Simulation summary

Calculations on gaseous NiCp2 (name: bis(cyclopentadienyl)nickel) with ωB97M-V//ωB97X-D3(BJ) (remark: may be wrong, to judge by measurements; a structure keeps a stray imaginary mode) yield an adiabatic ionization energy of 6.59 eV.
Calculations on gaseous SeO3 (name: selenium trioxide) with B2GP-PLYP-D3(BJ)//ωB97X-D3(BJ) (remark: not checked against measurements) yield an adiabatic ionization energy of 12.53 eV, an E(neutral) − E(anion) with both at the neutral equilibrium geometry of 1.54 eV and a vertical electron detachment energy of the anion of 4.02 eV.
Calculations on gaseous Ti(MeCp)Cl2 (name: dichloro(methylcyclopentadienyl)titanium) with ωB97M-V//ωB97X-D3(BJ) (remark: not checked against measurements) yield an adiabatic ionization energy of 7.75 eV.
With ωB97M-V//ωB97X-D3(BJ), we obtain for gaseous NiCp(allyl) (name: (allyl)(cyclopentadienyl)nickel) (remark: not checked against measurements) an IE_ad (rearranged cation structure) of 6.75 eV and an adiabatic electron affinity EA_ad of 0.48 eV.
With r²SCAN-D4//ωB97X-D3(BJ), we obtain for gaseous InCl(OiPr) (name: chloro(isopropoxo)indium) (remark: not checked against measurements; the ion is at best metastable) an adiabatic ionization energy of 7.53 eV.
Calculations on gaseous BMe2(NSi2H6) (name: (disilylamino)dimethylborane) with CCSD(T)//ωB97X-D3(BJ) (remark: not checked against measurements) yield an adiabatic ionization energy of 9.04 eV.
Calculations on gaseous NHF2 (name: difluoroamine) with PBE0-D3(BJ)//ωB97X-D3(BJ) (remark: not checked against measurements) yield an adiabatic ionization energy of 10.93 eV, an adiabatic electron affinity for forming the anion as weakly bound fragments of 1.85 eV and a VDE (anion optimizes to a loose complex of fragments) of 3.96 eV.
With CCSD(T)//ωB97X-D3(BJ), we obtain for gaseous HCO (name: formyl radical) an adiabatic ionization energy of 8.12 eV.
With ωB97M-V//ωB97X-D3(BJ), we obtain for gaseous Ti(CH2SiMe3)Cl3 (name: trichloro(trimethylsilylmethyl)titanium) (remark: not checked against measurements; the ion is at best metastable) an adiabatic ionization energy of 9.21 eV.
Calculations on gaseous CH2CH2P(O)(OH)2 with ωB97M-V//ωB97X-D3(BJ) (remark: not checked against measurements) yield an IE_ad (rearranged cation structure) of 7.52 eV.
With PBE0-D3(BJ)//ωB97X-D3(BJ), we obtain for gaseous Zn(iPr)2 (name: diisopropylzinc) (remark: not checked against measurements) an adiabatic ionization energy of 7.37 eV.
With PBE0-D3(BJ)//ωB97X-D3(BJ), we obtain for gaseous RuO2Br (name: bromodioxoruthenium) (remark: not checked against measurements; a ground state's spin is unsure) an adiabatic ionization energy of 10.18 eV.
Calculations on gaseous AlMeI (name: iodo(methyl)aluminium) with B2GP-PLYP-D3(BJ)//ωB97X-D3(BJ) yield an adiabatic ionization energy of 6.64 eV.
Calculations on gaseous AuBr2 (name: gold dibromide) with PBE0-D3(BJ)//ωB97X-D3(BJ) (remark: not checked against measurements; includes a large, rough spin-orbit shift; a ground state's spin is unsure; the ion may have a lower form) yield an IE_ad (rearranged cation structure) of 10.28 eV.
Calculations on gaseous Mo(CO)3(NH3) (name: amminetricarbonylmolybdenum) with ωB97M-V//ωB97X-D3(BJ) (remark: not checked against measurements; far from the other functionals) yield an adiabatic ionization energy of 6.90 eV.
Calculations on gaseous BH(NH2)2 (name: diaminoborane) with PBE0-D3(BJ)//ωB97X-D3(BJ) (remark: not checked against measurements) yield an adiabatic ionization energy of 9.14 eV.
Calculations on gaseous RuBr2 (name: ruthenium dibromide) with r²SCAN-D4//ωB97X-D3(BJ) (remark: not checked against measurements; a ground state's spin is unsure) yield an adiabatic ionization energy of 9.03 eV.
Calculations on gaseous MoH2Cl2 (name: dichlorodihydridomolybdenum) with B2GP-PLYP-D3(BJ)//ωB97X-D3(BJ) (remark: not checked against measurements; a ground state's spin is unsure) yield an IE_ad (rearranged cation structure) of 8.68 eV.
With PBE0-D3(BJ)//ωB97X-D3(BJ), we obtain for gaseous GaBr3 (name: gallium tribromide) (remark: not checked against measurements) an adiabatic ionization energy of 10.21 eV, an E(neutral) − E(anion) with both at the neutral equilibrium geometry of 0.83 eV, an adiabatic electron affinity EA_ad of 2.06 eV and a vertical electron detachment energy of the anion of 3.16 eV.
With r²SCAN-D4//ωB97X-D3(BJ), we obtain for gaseous CH3CO (name: acetyl radical) an adiabatic ionization energy of 7.06 eV.
With CCSD(T)//ωB97X-D3(BJ), we obtain for gaseous Ru(O)H (name: hydridooxoruthenium) (remark: not checked against measurements; a ground state's spin is unsure) an adiabatic ionization energy of 9.02 eV, an adiabatic electron affinity EA_ad of 1.45 eV and a vertical electron detachment energy of the anion of 1.45 eV.
Calculations on gaseous HfCl(OtBu) (name: (tert-butoxo)chlorohafnium) with ωB97M-V//ωB97X-D3(BJ) (remark: not checked against measurements; the spin-orbit correction may lower a closed shell slightly too much) yield an adiabatic ionization energy of 6.78 eV.
Calculations on gaseous C7H7 (SMILES Cc1cc[c]cc1) with ωB97M-V//ωB97X-D3(BJ) (remark: not checked against measurements) yield an adiabatic ionization energy of 7.94 eV.
With B2GP-PLYP-D3(BJ)//ωB97X-D3(BJ), we obtain for gaseous VMe3 (name: trimethylvanadium) (remark: not checked against measurements) an IE_ad (rearranged cation structure) of 6.49 eV, an E(neutral) − E(anion) with both at the neutral equilibrium geometry of 0.72 eV, an adiabatic electron affinity EA_ad of 1.03 eV and a vertical electron detachment energy of the anion of 1.21 eV.